DFT results

1. LiI [Fm-3m]: revPBE TO phonon at Γ 89.0 cm⁻¹ [experiment: zone-centre TO phonon 141.6 cm⁻¹ (300 K)]